Calculated properties

the reaction CH3CH2OH* → CH3CH2O* + H* on Ru(0001) precovered with 1.3 dmbd per nm², 1.59 nm² cell, dmbd: 2,3-dimethylbutadiene by rev-vdW-DF2 (remark: not checked against measurements) → reaction energy with each species adsorbed separately -0.69 eV
Ir(CH₂CHCH₂)₃* + O* → Ir(CH₂CHCH₂)₂* + CH₂CH(CH₂)O* on Ir(100) by RPBE//rev-vdW-DF2 (remark: this method puts whole depositions too far uphill) → reaction energy with each species adsorbed separately -2.88 eV
the reaction CH3CH* → CH3C* + H* on Hf/N-terminated HfN(100) by RPBE//rev-vdW-DF2 (remark: not checked against measurements) → reaction energy with each species adsorbed separately 0.72 eV
H atom transfer from adsorbed CH₃CCH to the Al-terminated NiAl(100) surface, leaving CH₂CCH* by rev-vdW-DF2 (remark: not checked against measurements) → reaction energy with each species adsorbed separately -0.24 eV
surface reaction SiClF₃_ads → SiClF₂_ads + F_ads on tetragonal MoSi₂(110) terminated by both Mo and Si atoms by optB88-vdW//rev-vdW-DF2 (remark: not checked against measurements) → reaction energy with each species adsorbed separately -0.63 eV
the reaction HI* + F* → HF* + I* on Rh(111) precovered with 11.9 F per nm², 1.01 nm² cell by optB88-vdW//rev-vdW-DF2 (remark: not checked against measurements; an adsorbed state may be short-lived) → reaction energy with each species adsorbed separately -2.82 eV
the reaction AlH2* → AlH* + H* on Al/Ru-terminated RuAl(110) by RPBE//rev-vdW-DF2 (remark: this method puts whole depositions too far uphill) → reaction energy with each species adsorbed separately 0.01 eV
the reaction Hdmap* → dmap* + H* on Al-terminated Ni2Al3(10-11), Hdmap: 1-dimethylamino-2-propanol, dmap: 1-dimethylamino-2-propoxide by optB88-vdW//rev-vdW-DF2 (remark: not checked against measurements) → reaction energy with each species adsorbed separately -1.85 eV